amorphous indium gallium zinc oxide with an atomic ratio of In:Ga:Zn = 5:1:6, undefected; HSE06 on r2SCAN geometries (remark: such values missed their lab check, which had only other elements; a learned potential made the glass); average absolute indium-115 quadrupole coupling constant C_Q (mean of 4 quenched samples) 209 MHz; minimum over 4 quenched structures of the average absolute quadrupolar coupling C_Q for ¹¹⁵In 193 MHz; average magnitude of the ¹¹⁵In quadrupole coupling constant C_Q, highest of 4 melt-quenched structures 232 MHz; scatter (1σ) of the mean size of the quadrupole coupling C_Q of ¹¹⁵In (over 4 quenched samples) 18 MHz
interstitial Sn in amorphous BN with sp²-hybridized bonding, in charge state +1, mean value across supercells; r²SCAN (remark: the glass is a bond-switching model; charge or spin leaves the guest in some cells); Bader net charge q<sub>B</sub> of Sn at the initial site of the migration path 1.03 e; M<sub>tot</sub> at the migration IS 1 μB; nearest-neighbour distance of Sn in the initial state of migration 2.13 Å; host strain energy at the start of the migration path -1.33 eV
surface reaction SiClI* → SiCl* + I* on the Si-terminated IrSi(011) surface (axes b < a < c); r2SCAN+rVV10//rev-vdW-DF2 (remark: the same calculation in rev-vdW-DF2 missed its lab check; no saddle, as the path falls straight to the products); E<sub>a</sub> along the proposed path (from the adsorbed reactant) 0.31 eV
gas-phase dissociative electron attachment e⁻ + Nb(NtBu)(NEt2)2 → Nb(NEt2)2⁻ + NtBu; r2SCAN-D4//ωB97X-D3(BJ) (remark: not checked against measurements; the double hybrid and the other functionals disagree); thermochemical threshold E<sub>th</sub>(0 K) 5.08 eV
α-cristobalite SiO<sub>2</sub>(101) terminated by 4.9 non-geminal single silanol groups per nm², reaction O-HfCl2(OH)* + H2O → O-HfCl(OH)2* + HCl (co-reactant's ligand exchange; following O-H* + HfCl4 → O-HfCl3* + HCl and then O-HfCl3* + H2O → O-HfCl2(OH)* + HCl; the grafted Hf is bonded to one O and one OH of the surface), lateral cell area of 1.63 nm²; HSE06-D3(BJ)//r2SCAN+rVV10 (remark: r2SCAN+rVV10 missed its lab check on barriers); forward reaction barrier from the adsorbed state 1.05 eV; saddle-point energy relative to the separated reactants 0.20 eV; reverse barrier height with respect to the products in their adsorbed state 0.18 eV; ΔE‡_overall, largest rise from any state to a subsequent one, desorption step included 1.21 eV
tetragonal (P42/nmc) Hf0.5Zr0.5O2 with Y on 6.25% of the cation sites and compensating vacancies on 1.56% of the O sites, clamped to the polar phase's (001) plane at 0% biaxial strain, in its own lowest orientation, one quasi-random Hf15Zr15Y2O63 cell; HSE06 on r2SCAN+rVV10 geometries (remark: not checked against measurements; the tetragonal cell is distorted, and is tetragonal only on average); calculated band gap E<sub>g</sub> (counting any defect levels) 5.78 eV
pair of neutral Sc and Pd atoms in vacuum, lowest state found, E(AB) − E(A) − E(B); scalar-relativistic ωB97M-V (remark: not checked against measurements); interatomic potential energy U(r) at r = 1.2 Å 43.06 eV; interatomic potential energy U(r) at r = 1.3 Å 26.09 eV; interatomic potential energy U(r) at r = 1.4 Å 15.21 eV; interatomic potential energy U(r) at r = 1.5 Å 8.389 eV; interatomic potential energy U(r) at r = 1.6 Å 4.184 eV; interatomic potential energy U(r) at r = 1.8 Å 0.116 eV
AlClI adsorbate on the Al/Rh-terminated RhAl(110) facet; r2SCAN+rVV10//rev-vdW-DF2 (remark: the same calculation in rev-vdW-DF2 missed its lab check; a pose with a barely broken bond is lower; some starts fell apart, so it may be short-lived); ΔE<sub>f</sub> [Al(s), HCl(g), HI(g), H<sub>2</sub>(g) reference] -4.27 eV
the reaction CCHCHCHCH(C)O* → CCHCCHCH(C)O* + H* on Ru(10-15); rev-vdW-DF2 (remark: this method missed its lab check); transition-state energy relative to the adsorbed reactant 1.27 eV
pair of neutral Si and Ca atoms in vacuum, lowest state found, head-on (180° c.m. scattering), c.m. energies; scalar-relativistic Hartree-Fock (remark: not checked against measurements); internuclear separation at closest approach for E = 1 eV 2.169 Å; internuclear separation at closest approach for E = 3 eV 1.996 Å; internuclear separation at closest approach for E = 10 eV 1.602 Å; internuclear separation at closest approach for E = 30 eV 1.261 Å; internuclear separation at closest approach for E = 100 eV 0.960 Å; internuclear separation at closest approach for E = 300 eV 0.670 Å
gas-phase conversion of BCl<sub>3</sub> to BCl<sub>2</sub>NHNH<sub>2</sub> via protonolysis by N<sub>2</sub>H<sub>4</sub> with release of HCl; ωB97X-D3(BJ); ΔS‡(298 K, 1 bar) relative to separated reactants on the singlet surface -152.2 J/(mol K); ZPE correction to the singlet barrier height measured from the isolated reactants -3.1 kJ/mol
clean Mo(110) surface, surface Mo atom (bonded to H and 10 Mo, and to C of the adsorbate; level with the adsorbate-free surface's top heavy atom; one of 3 alike) beside intact adsorbed (2,4-dimethylpentadienyl)(ethylcyclopentadienyl)ruthenium, adsorbed at an areal density of 0.89/nm²; PBEsol ΔSCF on r2SCAN+rVV10 geometries (remark: its lab check passed, but had no case like this; partly dissociated, with a bond stretched by over 18%); Mo 3d5/2 core-level binding energy relative to E<sub>F</sub> (calibrated against one experimental peak) 227.67 eV; ΔBE(Mo 3d5/2) vs. the substrate peak -0.22 eV
amorphous In-Ga-Zn oxide (In:Ga:Zn = 4:2:3), In atom (neighbours O at 2.08, 2.12, 2.13, 2.24 and 2.25 Å; nearest metal Ga at 3.19 Å; 2.34 Å from the defect) at an O vacancy (charge +2; the missing O was bonded to 2 In and 1 Ga; nearest metals In at 2.3 Å, In at 2.3 Å, Ga at 2.4 Å, Zn at 2.6 Å and Zn at 3.4 Å); r²SCAN (remark: such values missed their lab check, which had only other elements; a learned potential made the glass); ¹¹⁵In nuclear quadrupole coupling constant (C_Q) -225 MHz; asymmetry η<sub>Q</sub> of the quadrupole coupling tensor 0.79
Si, complex of substitutional C and substitutional Pt, charge -1, spin 1/2, about Cs symmetry, nucleus: C with 3 Si at 1.93 Å and 1 Pt at 2.19 Å, part of the defect, 2.19 Å from the atom with the most spin; r2SCAN on HSE06 geometries (remark: in a test radical the isotropic part was over 25% off the all-electron value); ¹³C Fermi contact term a -2.99 MHz; dipolar ¹³C hyperfine coupling constant T (A∥ = a<sub>iso</sub> + 2T) 2.26 MHz
gas-phase reaction La(EtCp)3 → La(EtCp)2 + EtCp; PBE0-D3(BJ) (remark: not checked against measurements); bond dissociation enthalpy (BDE) at 298 K 403.0 kJ/mol; ΔS<sub>rxn</sub> at 298 K and 1 bar 213 J/(mol K)
gas-phase reaction CH3CH(CH3)NCHCHNC(CH2)CH3 → CH3C(CH2)NCHCHNH + CH3CHCH2; r2SCAN+rVV10//PBE0-D3(BJ) (remark: not checked against measurements); enthalpy of reaction at 298 K 102.3 kJ/mol
amorphous indium gallium zinc oxide with an atomic ratio of In:Ga:Zn = 3:1:2, O atom (bonded to 1 In, 2 Ga and 1 Zn; 3.42 Å from the defect) at an O vacancy holding two H (charge 0; as two H on metals; the missing O was bonded to 2 In and 1 Ga; nearest metals In at 1.8 Å, Ga at 2.1 Å, In at 2.4 Å, Ga at 3.1 Å and Zn at 3.4 Å); r²SCAN (remark: not checked against measurements; a learned potential made the glass; includes a lasting rearrangement of the glass; with the core hole its sign may differ); initial-state oxygen 1s core-electron binding energy minus its mean value in the film without defects 0.28 eV; defect-induced initial-state shift in the O 1s binding energy of the same atom -0.33 eV
GaN (gallium nitride), Na substitutional on Ga, charge 0, spin 1, about Cs symmetry, nucleus: N with 3 Ga at 1.94 to 1.96 Å and 1 Na at 2.25 Å, with the most spin, mean of 2 alike; HSE06; principal component of A(¹⁴N) with the smallest absolute value -4.92 MHz; ¹⁴N A-tensor eigenvalue of intermediate magnitude -5.04 MHz; ¹⁴N hyperfine A-tensor eigenvalue with the largest absolute value 49.7 MHz; core spin-polarisation contribution to the ¹⁴N Fermi contact term -18.6 MHz
germanium dangling bond back-bonded to three germanium atoms near the interface of GeO<sub>2</sub> with Ge(001) (model #2), distance from interface 2 into the Ge: 0.0 Å; r²SCAN (remark: one site in one model; one charge is only metastable; the same calculation in HSE06 failed its lab check on Si and SiC); thermodynamic transition level ε(+1/0) relative to the Ge valence band maximum -0.53 eV; thermodynamic transition level ε(0/-1) relative to the Ge valence band maximum -0.16 eV
rearranged form of amorphous Si3N4 with F and NH, one impact of a neutral 50 eV Ar atom, incident along the normal, on a line that passes 1.77 Å from H 0.7 Å above the top and 1.30 Å from N at the top, slab at 0 K; r2SCAN+rVV10 on r2SCAN geometries (remark: not checked against measurements; a longer run might end differently; one trajectory, not a mean; a learned potential made the glass); E(relaxed slab) + E(departed species at rest) − E(initial slab) − E(free projectile) 6.62 eV
amorphous InGaZnO4, O atom (bonded to 3 In and 1 Zn; 2.58 Å from the defect) at an O vacancy holding one H (charge +1; as H on metal; the missing O was bonded to 2 In and 2 Zn; nearest metals In at 2.0 Å, Zn at 2.2 Å, Zn at 2.2 Å, In at 2.6 Å and Zn at 3.2 Å); r²SCAN (remark: not checked against measurements; a learned potential made the glass; without the cell's charged background, about 0.2 eV higher per unit of positive charge; with the core hole its sign may differ); initial-state oxygen 1s core-electron binding energy minus its mean value in the film without defects 0.39 eV; defect-induced initial-state shift in the O 1s binding energy of the same atom 0.12 eV
pair of neutral Na and Y atoms in vacuum, lowest state found, E(AB) − E(A) − E(B); scalar-relativistic r2SCAN (remark: not checked against measurements); interatomic potential energy U(r) at r = 1.8 Å 4.854 eV; interatomic potential energy U(r) at r = 2 Å 2.488 eV; interatomic potential energy U(r) at r = 2.2 Å 1.245 eV; interatomic potential energy U(r) at r = 2.4 Å 0.546 eV; interatomic potential energy U(r) at r = 2.6 Å 0.153 eV; interatomic potential energy U(r) at r = 2.8 Å -0.041 eV
hydroxylated α-Al<sub>2</sub>O<sub>3</sub>(0001) with 15.3 bridging OH/nm², reaction O-H* + Ru(EtCp)(dmpd) → O-Ru(EtCp)* + Hdmpd (first ligand exchange; dmpd = 2,4-dimethylpentadienyl), lateral cell area of 1.37 nm²; ωB97M-V//r2SCAN+rVV10 (remark: r2SCAN+rVV10 missed its lab check on barriers; a higher saddle may lie on the way; a lower path may exist; includes a rearrangement after desorption; the saddle covers only part of the step); ΔE‡_overall, largest rise from any state to a subsequent one, desorption step included 3.15 eV
monoclinic (P21/c) HfO2 with Gd on 6.25% of the cation sites and compensating vacancies on 1.56% of the O sites, clamped to the polar phase's (111) plane at -1% biaxial strain, in its own lowest orientation, one quasi-random Hf30Gd2O63 cell; r2SCAN+rVV10 (remark: not checked against measurements; the monoclinic phase is strongly distorted); tr(ε^S)/3 (static, relative) 23.1; low-frequency clamped dielectric constant normal to the film, long axis at about 55° and twofold axis at about 55° to the normal, normal within its acute angle 22.5; average high-frequency dielectric constant ε<sub>∞</sub> 4.54; minimum principal value of the static relative permittivity tensor at fixed strain 16.6; ε<sub>2</sub>^S (static, ε<sub>1</sub>^S ≤ ε<sub>2</sub>^S ≤ ε<sub>3</sub>^S, principal values) 22.0; highest principal component of the static clamped-strain permittivity 30.6